DFT results

crystal, space group, method, result
CdHgSTe, "P3m1, no. 156", PET-MAD-S 1.6 (machine-learned potential), volume per atom 30.3 Å^3/atom
Ag2Ga2SSe3, P3m1, PBE+D4, density of states within about 0.2 eV of the Fermi energy 0.406 states/eV per atom